DFT results

Formula, Symmetry, Method, Bulk modulus [GPa]
zinc azide (Zn(N3)2), C2, r2SCAN, 20
MnFe3Al4, I4/mmm, r2SCAN, 118
CuIn5S8, C2, r2SCAN+rVV10, 38
LiLa2Sn6, Cmmm, r2SCAN, 54